[PBEsol on HSE06 geometries] 4H-SiC (P63mc), C self-interstitial complexed with vanadium at the Si position, 4H polytype, charge +2, spin 1/2, on the quasi-cubic site of Si, about Cs symmetry, nucleus: C with 1 C at 1.44 Å and 3 Si at 1.90 to 1.99 Å, 2.92 Å from the atom with the most spin: isotropic ¹³C hyperfine coupling a = -2.89 MHz, axial ¹³C hyperfine coupling b (A∥ = a + 2b) = 4.44 MHz, net spin on the atom (in its Voronoi cell) = 0.044 electrons
[RPBE//r²SCAN+rVV10] fluorinated (0001)-oriented alpha-phase Al2O3, fluorine areal density 15.3×10¹⁴ cm⁻², ligand transfer F* + Al(CH3)3 → CH3* + AlF(CH3)2, which hands CH3 to a top Al atom (originally bonded to 3 O and 3 F; already with 2 CH3 in place of as many F), surface unit cell of 1.37 nm² (remark: r2SCAN+rVV10 missed its lab check on barriers; a lower path may exist; a surface atom is also pulled from its site; other bonds change too; the saddle may be that of another motion): activation barrier (from the adsorbed state) = 0.66 eV, transition-state energy (relative to the separated reactants) = 0.92 eV, reverse barrier (from an intermediate) = 1.03 eV, overall barrier (largest rise from any state to a later one, desorption included) = 0.92 eV
[rev-vdW-DF2] adsorbed SiH3 on Si-terminated Mo3Si(110) carrying 5.9 pre-adsorbed I per nm², 1.35 nm² surface supercell (remark: an adsorbed state may be short-lived): net Bader charge on the adsorbate = -0.24 e, work function change on adsorption = 0.18 eV, highest harmonic wavenumber of the adsorbate = 2204 cm-1
[HSE06 hybrid DFT] ZrHfO4 (Pc), vacancy–Si defect pair (V_O–Si_Hf), polar orthorhombic phase, Hf and Zr in alternate (001) planes, charge +1, spin 1/2, on the O site with 2 Hf and 2 Zr at a mean 2.19 Å, about C1 symmetry, nucleus: O with 2 Zr at 2.03 to 2.18 Å and 1 Hf at 2.09 Å, 3.5 Å from the atom with the most spin (remark: this charge is never the stable one): net p spin on the atom (in its PAW sphere) = 0.011 electrons
[RPBE//r²SCAN+rVV10] α-cristobalite SiO2(101) with a single-silanol surface concentration of 4.9 × 10¹⁴ cm⁻², reaction O-GaEt2* + H → O-GaEt(CH2CH2)* + H2 (hydrogen abstraction by a radical; following O-H* + GaEt3 → O-GaEt2* + C2H6; the grafted Ga is bonded to one O and one OH of the surface), 1.63 nm² surface cell (remark: not checked against measurements; no other adsorption site was searched): adsorption energy before reaction (negative if bound) = 0.09 eV
[HSE06-D3(BJ)//r²SCAN+rVV10] β-Si3N4(0001) with respective NH2 and NH surface densities of 6.0 and 6.0 nm⁻², reaction N-H* + In(NMe2)3 → N-In(NMe2)2* + HNMe2 (first ligand exchange), 1.50 nm² surface cell: theoretical gap of the thin slab with its surface states (before the step) = 4.14 eV, highest occupied level of the slab (before the step, relative to vacuum) = -4.87 eV, lowest unoccupied level of the slab (before the step, relative to vacuum) = -0.73 eV, theoretical gap of the thin slab with its surface states (at the transition state) = 4.12 eV, theoretical gap of the thin slab with its surface states (after the step, with any gaseous product gone) = 3.87 eV, highest occupied level of the slab (after the step, with any gaseous product gone, relative to vacuum) = -4.89 eV
[r2SCAN meta-GGA] c-In2O3, Pd at the In position (Pd_In), In site with O coordination number 6 and average bond distance 2.18 Å, supercell moment 0 μB for charge +1, 1 μB for charge 0 (remark: one charge would lose its carrier to a band): mass-weighted displacement ΔQ between the charge states (+1/0) = 2.08 amu^½ Å, largest displacement of an atom between the charge states (+1/0) = 0.24 Å
[DD-PBE0] F on O's site in amorphous Ga-Zn oxide (Ga:Zn = 1:2), at an O site originally bonded to Ga at 1.77 Å, Zn at 1.90 Å, Zn at 1.96 Å, Fermi level at the conduction band minimum, against ½F2 and ½O2 (remark: a learned potential made the glass; not checked against measurements; one site in one model): formation energy (charge +1) = -0.01 eV
[HISS] O vacancy with 2 of its neighboring O swapped for 2 N, near the a-Al2O3/a-SiO2 interface, 1.2 Å into the a-Al2O3 from interface 1 (remark: one site in one model; a metastable level in HSE06; includes a wider rearrangement of the stack; an unsure charge correction; the same calculation in HSE06 missed its lab check): transition level above valence band of amorphous Al2O3 (-3/-4) = 3.20 eV
[rev-vdW-DF2] bare tetragonal SrTiO3(001), TiO2-ended, ordered monolayer of the amine C18H39N (R-NH2 → RNH2*, R = octadecyl), 4.95 molecules/nm², 3 per cell: number of gauche bonds in the tails = 0 per cell, mean number of bonds to the surface = 1 per molecule, mean bond length from the molecule's N to the surface's Ti = 2.30 Å
[ωB97X-D3(BJ)] gas-phase reaction Hf(MeCp)2(CH3)2 + Si(OH)(CH3)(OSiH3)2 → Hf(OSi(CH3)(OSiH3)2)(MeCp)2(CH3) + CH4, second reactant: a molecular model of a silanol beside a methyl; surface modeled: a low-k organosilicate: activation entropy at 298 K and 1 bar (from separated reactants, singlet path) = -234.9 J/(mol K), zero-point contribution to the activation enthalpy (from separated reactants, singlet path) = 5.5 kJ/mol
[RPBE//rev-vdW-DF2] the reaction O3* → O2* + O* on Rh(211) precovered with 1.7 (MeCp) per nm², 1.78 nm² cell (remark: not checked against measurements; an adsorbed state may be short-lived; it may split as it lands; the layer rearranges into a lower form than its reference; the layer has a lower arrangement that the search missed): reaction energy (each species adsorbed separately) = -2.52 eV